Simulation summary

Li<sub>2</sub>TaO<sub>3</sub> (lithium tantalum oxide) (space group Fddd, No. 70) by r2SCAN -> mass-specific isochoric heat capacity at 298 K 0.473 kJ/(kg K)
Na<sub>2</sub>CdCl<sub>4</sub> (sodium cadmium chloride) (space group Pbam, No. 55) by r2SCAN -> mass-specific isochoric heat capacity at 298 K 0.557 kJ/(kg K)